Q: What does r²SCAN give for MgPd5P2 (Immm)?
A: The number of 4d electrons per palladium atom in filled states is 9.2, the E_F-referenced center of mass of the occupied Pd 4d partial DOS is -3.56 eV, the number of 3p electrons per phosphorus atom in filled states is 3.5 and the E_F-referenced center of mass of the occupied P 3p partial DOS is -5.12 eV.

Task: estimate the r²SCAN result for Mg2Pt3Zn (P-3m1).
Answer: number of 5d electrons per platinum atom in filled states 9.4, E_F-referenced center of mass of the occupied Pt 5d partial DOS -3.51 eV, number of 3d electrons per zinc atom in filled states 10 and E_F-referenced center of mass of the occupied Zn 3d partial DOS -7.45 eV

Q: What does r²SCAN+rVV10 give for C26H18Br2N2Ni (P-1)?
A: The number of 2p electrons per carbon atom in filled states is 2.8, the occupied C 2p band centre relative to the VBM is -4.67 eV, the number of 4p electrons per bromine atom in filled states is 5.4 and the occupied Br 4p band centre relative to the VBM is -1.66 eV.

Q: What does r²SCAN+rVV10 give for C6H16N2O6P2Pb (C2/c)?
A: The number of 2p electrons per oxygen atom in filled states is 5.0 and the occupied O 2p band centre relative to the VBM is -3.49 eV.

Q: What does r²SCAN+rVV10 give for C15H15N3O5S (P-1)?
A: The number of 2p electrons per nitrogen atom in filled states is 3.7, the occupied N 2p band centre relative to the VBM is -6.45 eV, the number of 3p electrons per sulfur atom in filled states is 1.5 and the occupied S 3p band centre relative to the VBM is -6.72 eV.

Q: What does r²SCAN give for SrZn2WN4 (I-42m)?
A: The number of 3d electrons per zinc atom in filled states is 10, the occupied Zn 3d band centre relative to the VBM is -6.09 eV, the number of 5d electrons per tungsten atom in filled states is 3.6, the occupied W 5d band centre relative to the VBM is -3.76 eV, the number of 2p electrons per nitrogen atom in filled states is 4.5 and the occupied N 2p band centre relative to the VBM is -2.56 eV.

Q: What does r²SCAN give for Al8SiO14 (Pmc21)?
A: The number of 3p electrons per aluminum atom in filled states is 0.7, the occupied Al 3p band centre relative to the VBM is -4.11 eV, the number of 3p electrons per silicon atom in filled states is 0.9, the occupied Si 3p band centre relative to the VBM is -6.62 eV, the number of 2p electrons per oxygen atom in filled states is 5.2 and the occupied O 2p band centre relative to the VBM is -3.30 eV.

Task: estimate the r²SCAN result for Sm3OsO7 (Cmcm).
Answer: number of 5d electrons per samarium atom in filled states 1.2, occupied Sm 5d band centre relative to the VBM -3.40 eV, number of 5d electrons per osmium atom in filled states 5.3, occupied Os 5d band centre relative to the VBM -4.27 eV, number of 2p electrons per oxygen atom in filled states 4.9 and occupied O 2p band centre relative to the VBM -3.11 eV

Task: estimate the r²SCAN result for UTaN2 (Pnma).
Answer: number of 2p electrons per nitrogen atom in filled states 3.9 and E_F-referenced center of mass of the occupied N 2p partial DOS -5.14 eV

Task: estimate the r²SCAN result for Ag5ScF8 (C2).
Answer: number of 4d electrons per silver atom in filled states 9.9, occupied Ag 4d band centre relative to the VBM -1.09 eV, number of 3d electrons per scandium atom in filled states 1.0, occupied Sc 3d band centre relative to the VBM -4.82 eV, number of 2p electrons per fluorine atom in filled states 5.7 and occupied F 2p band centre relative to the VBM -4.02 eV

Task: estimate the r²SCAN result for Ni2PtSb6 (P-31m).
Answer: number of 3d electrons per nickel atom in filled states 8.9, E_F-referenced center of mass of the occupied Ni 3d partial DOS -2.67 eV, number of 5d electrons per platinum atom in filled states 9.0, E_F-referenced center of mass of the occupied Pt 5d partial DOS -4.09 eV, number of 5s electrons per antimony atom in filled states 1.8 and E_F-referenced center of mass of the occupied Sb 5s partial DOS -9.53 eV

Q: What does r²SCAN give for Pd5InS (P4/mmm)?
A: The number of 4d electrons per palladium atom in filled states is 9.3, the E_F-referenced center of mass of the occupied Pd 4d partial DOS is -3.09 eV, the number of 5s electrons per indium atom in filled states is 1.1, the E_F-referenced center of mass of the occupied In 5s partial DOS is -6.41 eV, the number of 5p electrons per indium atom in filled states is 1.9 and the E_F-referenced center of mass of the occupied In 5p partial DOS is -4.01 eV.